DFT results

Compound & Symmetry & Method & Result \\
\hline
LiBaMnO3 (lithium barium manganese oxide) & Cmcm & r²SCAN+U & square root of the per-axis mean-square displacement (MSD) of Li at 0 K 0.084 Å; square root of the per-axis mean-square displacement (MSD) of Ba at 0 K 0.039 Å; square root of the per-axis mean-square displacement (MSD) of Mn at 0 K 0.038 Å; square root of the per-axis mean-square displacement (MSD) of O at 0 K 0.063 Å \\
BaAsF5 & Pbcm & r2SCAN meta-GGA & square root of the per-axis mean-square displacement (MSD) of Ba at 0 K 0.039 Å; square root of the per-axis mean-square displacement (MSD) of As at 0 K 0.044 Å; square root of the per-axis mean-square displacement (MSD) of F at 0 K 0.074 Å \\
Sr2AlO4 (strontium aluminum oxide) & I4/mmm & r2SCAN meta-GGA & square root of the per-axis mean-square displacement (MSD) of Sr at 0 K 0.039 Å; square root of the per-axis mean-square displacement (MSD) of Al at 0 K 0.045 Å; square root of the per-axis mean-square displacement (MSD) of O at 0 K 0.058 Å \\
Cs2NaLi2I5 (cesium sodium lithium iodide) & C2/m & r²SCAN+rVV10 & square root of the per-axis mean-square displacement (MSD) of Cs at 0 K 0.053 Å; square root of the per-axis mean-square displacement (MSD) of Na at 0 K 0.081 Å; square root of the per-axis mean-square displacement (MSD) of Li at 0 K 0.100 Å; square root of the per-axis mean-square displacement (MSD) of I at 0 K 0.052 Å \\
delafossite ScAgO2 & - & r2SCAN meta-GGA & square root of the per-axis mean-square displacement (MSD) of Ag at 0 K 0.044 Å; square root of the per-axis mean-square displacement (MSD) of Sc at 0 K 0.042 Å; square root of the per-axis mean-square displacement (MSD) of O at 0 K 0.053 Å \\
BiBaO2I & Cmcm & r2SCAN meta-GGA & square root of the per-axis mean-square displacement (MSD) of Ba at 0 K 0.039 Å; square root of the per-axis mean-square displacement (MSD) of Bi at 0 K 0.033 Å; square root of the per-axis mean-square displacement (MSD) of O at 0 K 0.061 Å; square root of the per-axis mean-square displacement (MSD) of I at 0 K 0.047 Å \\
Al3Fe2Y3O12 garnet & - & r²SCAN+U & square root of the per-axis mean-square displacement (MSD) of Y at 0 K 0.035 Å; square root of the per-axis mean-square displacement (MSD) of Fe at 0 K 0.038 Å; square root of the per-axis mean-square displacement (MSD) of Al at 0 K 0.042 Å; square root of the per-axis mean-square displacement (MSD) of O at 0 K 0.052 Å \\
Pr2ThS5 (praseodymium thorium sulfide) & Pnma & r2SCAN meta-GGA & square root of the per-axis mean-square displacement (MSD) of Pr at 0 K 0.036 Å; square root of the per-axis mean-square displacement (MSD) of Th at 0 K 0.030 Å; square root of the per-axis mean-square displacement (MSD) of S at 0 K 0.052 Å \\